Nb3AlC2 (P63/mmc) by DFT-r2SCAN -> resistivity at 300 K 58.8 μΩ cm
Nb2WVC4 (P3m1) by DFT (LDA) -> density of states within about 0.2 eV of the Fermi level 0.728 states/eV per atom
1T-VSe2 (P-3m1) by HISS (remark: doubtful: the cells may be in different spin or electronic states, so their differences needn't come from the stated change) -> largest spin moment on one atom 1.774 μB
BeHg3S4 (I-42m) by rVV10 -> lowest optical phonon at the zone centre (negative if imaginary) 25.09 cm⁻¹
Sr3GeO5 (P-43m), at 10 GPa by DFT-PBEsol -> calculated band gap 2.49 eV
MgCdZn2TeS3 (Cm) by DFT-PBEsol (remark: doubtful) -> static dielectric constant 9.6
SiGe (P-3m1), +0.75% biaxial strain in the (0001) plane by WC -> volume 21.7 Å³ per atom
AcSBr (P4/nmm), +2.4% uniaxial strain along [001] by r2SCAN+SOC -> energy relative to the unstrained cell 4.306 meV/atom, uniaxial stress, positive in tension 1.779 GPa
Sc4Ni3PtSb4 (P-43m) by r2SCAN50 (remark: doubtful: it includes the strain energy of another functional's geometry) -> energy of mixing from ScPtSb and ScNiSb in the F-43m structure 19.58 meV/atom
Bi2InTe3SeCl (Cm) by DFT-PBEsol -> calculated band gap 0.58 eV
MgFeO2 (I41/amd) by OFR2 -> density of states within about 0.2 eV of the Fermi level 0.370 states/eV per atom, spin polarisation near the Fermi level -96.11 %, largest spin moment on one atom 3.579 μB
VMoWS4 (Cm) by DFT-HSE06 (remark: not the ground state) -> density of states within about 0.4 eV of the Fermi level 0.174 states/eV per atom, spin polarisation near the Fermi level -2.17 %, largest spin moment on one atom 2.493 μB, energy of mixing from VMo2S4 and VW2S4 in the C2/m structure -5.729 meV/atom
Ta2W4Mo (R-3m), -0.8% uniaxial strain along [0001] by PET-MAD-S 1.6 (machine-learned potential) -> volume 16.4 Å³ per atom
AuCuCoSn (P3m1), at 15 GPa by DFT (LDA) -> calculated band gap 0.00 eV
Sb2Se2Te (R3m), -1% uniaxial strain along [0001] by PET-OMat-S+D3(BJ) (machine-learned potential) -> lowest optical phonon at the zone centre (negative if imaginary) 51.30 cm⁻¹
YCu2Ag2Zn2 (Imm2) by PET-OMat-S (machine-learned potential) -> volume 16.8 Å³ per atom
Cd2MnI5Cl (Cm) by PBEsol+SOC -> largest spin moment on one atom 4.358 μB, largest orbital moment on one atom, in size 0.018 μB
platinum trifluoride (R-3c) by BLYP (remark: without LO-TO splitting) -> highest zone-center phonon frequency 461 cm⁻¹
NbSbP2O10 (P4mm), -1.6% biaxial strain in the (001) plane by DFT-r2SCAN -> static dielectric constant 10.6
CaAg2GeS4 (I222) by evGW0@r2SCAN -> calculated band gap 1.54 eV
zinc-blende magnesium oxide by DFT-HSE06 -> calculated smallest direct gap 5.263 eV [measured: MgO (Fm-3m): band gap 7.77 eV]
ZrV4W (F-43m), at 6 GPa by OFR2 -> density of states within about 0.2 eV of the Fermi level 1.399 states/eV per atom
YScAl4 (F-43m) by HISS -> bulk modulus 91 GPa
ordered Ti0.5Zr0.5SnBi (P4mm) by DFT-PBEsol (remark: without LO-TO splitting) -> highest zone-center phonon frequency 223 cm⁻¹